Computed values

PBEsol gives tetragonal ordered NaTa0.5Nb0.5O3 (No. 83) (remark: doubtful: the cell and its end members may not have kept one structure) an energy of mixing from NaNbO3 and NaTaO3 in the P4/mbm structure of 0.312 meV/atom.